According to transition-state theory on rev-vdW-DF2//r2SCAN+rVV10, the reaction C6H6N* + H2 → aniline + H* at a full inhibitor layer of aniline (bound by aniline → C6H6N* + ½ H2; 1.9 per nm²) on clean Ru(0001) (in-plane cell area 1.57 nm², pressure of the gas 10 Pa) (remark: r2SCAN+rVV10 missed its lab check on layers' densities and losses; the loss may only thin the layer) has a log10 of the net rate per site in s⁻¹, ignoring competing reactions (150 °C) of -11.6, a log10 of the net rate per site in s⁻¹, ignoring competing reactions (250 °C) of -7.8, a log10 of the net rate per site in s⁻¹, ignoring competing reactions (350 °C) of -5.2 and a log10 of the net rate per site in s⁻¹, ignoring competing reactions (450 °C) of -3.3.
At the transition-state theory on HSE06-D3(BJ)//r2SCAN+rVV10 level, the reaction O-H* + Ru(chd)(CO)3 → O-Ru(CO)3(chd·H)* (Ru(chd)(CO)3 = tricarbonyl(1,3-cyclohexadiene)ruthenium) at a full inhibitor layer of bis(dimethylamino)dimethylsilane (bound by SiMe2(NMe2)2 + H* → SiC4H12N* + C2H7N; 2.1 per nm²) on amorphous SiO$_{2}$ with 4.1 OH/nm² (in-plane cell area 1.45 nm², pressure of the gas 10 Pa) (remark: not checked against measurements; from a constrained structure, not a true saddle; one patch of a glass that a learned potential made; the final products' energy is unknown; the slab has a lower form; with estimated vibrations) shows a log10 of the net rate per site in s⁻¹, ignoring competing reactions (150 °C) of -50.0, a log10 of the net rate per site in s⁻¹, ignoring competing reactions (250 °C) of -40.8 and a log10 of the net rate per site in s⁻¹, ignoring competing reactions (350 °C) of -34.5.
At the transition-state theory on rev-vdW-DF2//r2SCAN+rVV10 level, the reaction N-H* + Mo(NMe2)4 → N-Mo(NMe2)3* + HNMe2 (Mo(NMe2)4 = tetrakis(dimethylamido)molybdenum) on amorphous Si$_{3}$N$_{4}$ with 4.3 NH$_{2}$ and 4.3 NH per 100 Å² of surface (in-plane cell area 1.16 nm², pressure of the gas 10 Pa) (remark: this method missed its lab check on sticking probabilities; a structure isn't fully relaxed; its edge-sharing tetrahedra may be unusually reactive; one patch of a glass that a learned potential made; the adsorbed and transition states count from slightly different forms of the surface; the slab has a lower form) shows a log10 of the net rate per site in s⁻¹, ignoring competing reactions (150 °C) of -3.1, a log10 of the net rate per site in s⁻¹, ignoring competing reactions (250 °C) of -3.0, a log10 of the net rate per site in s⁻¹, ignoring competing reactions (350 °C) of -3.0 and a log10 of the net rate per site in s⁻¹, ignoring competing reactions (450 °C) of -2.9.
According to transition-state theory on rev-vdW-DF2//r2SCAN+rVV10, the reaction Ru(EtCp)2 → Ru(EtCp)* + EtCp* (Ru(EtCp)2 = bis(ethylcyclopentadienyl)ruthenium) at a full inhibitor layer of hexanethiol (bound by HexSH → C6H13S* + ½ H2; 6.1 per nm²) on bare Cu(111) (1.48 nm² cell, gas at 10 Pa) (remark: not checked against measurements; from a constrained structure, not a true saddle; the final products' energy is unknown; the inhibitors move aside, over an unknown barrier; with estimated vibrations) has a log10 of the net rate per site in s⁻¹, ignoring competing reactions (150 °C) of -137.6, a log10 of the net rate per site in s⁻¹, ignoring competing reactions (250 °C) of -111.4 and a log10 of the net rate per site in s⁻¹, ignoring competing reactions (350 °C) of -93.6.
According to transition-state theory on optB88-vdW//r2SCAN+rVV10, the reaction [C2H3O2]* + WF6 → F* + [C2H3O2]WF5* at a full inhibitor layer of acetic acid (bound by AcOH + OH* → C2H3O2* + H2O; 5.4 per nm²), less one molecule per cell, on amorphous Al$_{2}$O$_{3}$ with 7.2 OH/nm² (in-plane cell area 1.11 nm², pressure of the gas 10 Pa) (remark: not checked against measurements; one patch of a glass that a learned potential made; the product can fall back, so it assumes a further step that takes 1 s; the reference layer relaxed to a lower form; the slab has a lower form; with estimated vibrations) has a log10 of the net rate per site in s⁻¹, ignoring competing reactions (250 °C) of -12.9, a log10 of the net rate per site in s⁻¹, ignoring competing reactions (400 °C) of -13.0 and a log10 of the net rate per site in s⁻¹, ignoring competing reactions (550 °C) of -13.0.
At the transition-state theory on rev-vdW-DF2//r2SCAN+rVV10 level, the reaction OH* + ethanedithiol → C2H5S2* + H2O (ethanedithiol = 1,2-ethanedithiol) on amorphous HfO$_{2}$ with 6.7 OH/nm² (in-plane cell area 1.19 nm², pressure of the gas 10 Pa) (remark: this method missed its lab check on sticking probabilities; a lower path may exist; one patch of a glass that a learned potential made; the product isn't quite the equation's) shows a log10 of the net rate per site in s⁻¹, ignoring competing reactions (150 °C) of 3.6, a log10 of the net rate per site in s⁻¹, ignoring competing reactions (250 °C) of 3.2, a log10 of the net rate per site in s⁻¹, ignoring competing reactions (350 °C) of 2.7 and a log10 of the net rate per site in s⁻¹, ignoring competing reactions (450 °C) of 2.3.
According to transition-state theory on optB88-vdW//r2SCAN+rVV10, the reaction hexyne → C6H9* + H* (by C-H scission; hexyne = 3-hexyne) on bare W(110) (1.13 nm² cell, gas at 10 Pa) (remark: r2SCAN+rVV10 missed its lab check on sticking probabilities; assumes that the H is carried off) has a log10 of the net rate per site in s⁻¹, ignoring competing reactions (150 °C) of 4.5, a log10 of the net rate per site in s⁻¹, ignoring competing reactions (250 °C) of 4.4, a log10 of the net rate per site in s⁻¹, ignoring competing reactions (350 °C) of 4.4 and a log10 of the net rate per site in s⁻¹, ignoring competing reactions (450 °C) of 4.3.
At the transition-state theory on r2SCAN+rVV10 level, the reaction Ti(NMe2)4 → Ti(NMe2)3* + NMe2* (Ti(NMe2)4 = tetrakis(dimethylamido)titanium) on clean Mo(110) (in-plane cell area 1.12 nm², pressure of the gas 10 Pa) (remark: this method missed its lab check on sticking probabilities; the product can fall back, so it assumes a further step that takes 1 s; with estimated vibrations) shows a log10 of the net rate per site in s⁻¹, ignoring competing reactions (150 °C) of -3.8, a log10 of the net rate per site in s⁻¹, ignoring competing reactions (250 °C) of -3.2, a log10 of the net rate per site in s⁻¹, ignoring competing reactions (350 °C) of -2.7 and a log10 of the net rate per site in s⁻¹, ignoring competing reactions (450 °C) of -2.4.
At the transition-state theory on rev-vdW-DF2//r2SCAN+rVV10 level, the reaction Zr(NMe2)4 → C8H23N4Zr* + H* (by C-H scission, on the surface's metal atoms; Zr(NMe2)4 = tetrakis(dimethylamido)zirconium) at a full inhibitor layer of acetic acid (bound by AcOH → C2H3O2* + ½ H2; 5.6 per nm²) on bare (100) face of TiN (in-plane cell area 1.78 nm², pressure of the gas 10 Pa) (remark: not checked against measurements; from a constrained structure, not a true saddle; its electronic state is in doubt; the final products' energy is unknown; with estimated vibrations) shows a log10 of the net rate per site in s⁻¹, ignoring competing reactions (150 °C) of -39.6, a log10 of the net rate per site in s⁻¹, ignoring competing reactions (250 °C) of -33.5 and a log10 of the net rate per site in s⁻¹, ignoring competing reactions (350 °C) of -29.4.
According to transition-state theory on HSE06-D3(BJ)//r2SCAN+rVV10, the reaction Cl* + SiMe3(NMe2) → NMe2* + SiMe3Cl (SiMe3(NMe2) = (dimethylamino)trimethylsilane) on dimerized Si(100)-(2×1) surface saturated with one Cl atom per dimer atom (in-plane cell area 1.18 nm², pressure of the gas 10 Pa) (remark: r2SCAN+rVV10 missed its lab check on sticking probabilities; a higher saddle may lie on the way) has a log10 of the net rate per site in s⁻¹, ignoring competing reactions (150 °C) of -21.7, a log10 of the net rate per site in s⁻¹, ignoring competing reactions (250 °C) of -18.3, a log10 of the net rate per site in s⁻¹, ignoring competing reactions (350 °C) of -16.0 and a log10 of the net rate per site in s⁻¹, ignoring competing reactions (450 °C) of -14.3.
According to transition-state theory on ωB97M-V//r2SCAN+rVV10, the reaction C5H7O2* + H2 → Hacac + H* at a full inhibitor layer of acetylacetone (enol) (bound by Hacac + OH* → C5H7O2* + H2O; 3.0 per nm²) on hydroxylated m-ZrO$_{2}$($\bar{1}$11) with 4.5 × 10¹⁴ bridging OH/cm² (in-plane cell area 1.33 nm², pressure of the gas 10 Pa) (remark: r2SCAN+rVV10 missed its lab check on layers' densities and losses; the loss may only thin the layer) has a log10 of the net rate per site in s⁻¹, ignoring competing reactions (150 °C) of -26.0, a log10 of the net rate per site in s⁻¹, ignoring competing reactions (250 °C) of -19.7, a log10 of the net rate per site in s⁻¹, ignoring competing reactions (350 °C) of -15.8 and a log10 of the net rate per site in s⁻¹, ignoring competing reactions (450 °C) of -13.2.